Q: What does r2SCAN+rVV10 give for tBuNH2 adsorbed on TiN(111), with a full layer of NH in the places of the next N (coverage 1.08 per nm², intact) (remark: an idealized termination)?
A: The sum of the net atomic Bader charges over the adsorbate is -0.01 e and the ΔWF on adsorption is 0.17 eV.

Q: What does B3LYP-D4/C-PCM give for the aqueous cleavage of the In-O bond of In(OH)2(H2O)-OSn(OH)3 (a cluster model of an oxide of In, Ga, Zn or Sn, such as IGZO or ITO) by HF (3 further explicit waters, etchant at 1 mol/L, a path on which the metal first binds the new group) (remark: this method missed its lab check; the metal has fewer neighbors than in many solids, so may react far more easily than its film; the metal may hold too few waters; ωB97M-V's barriers on metals are below measured ones; forms with a further bridge, which can be much lower, were left out)?
A: The Gibbs free energy rise ΔG (25 °C, between the two barrier-defining points of ωB97M-V) is 46.2 kJ/mol.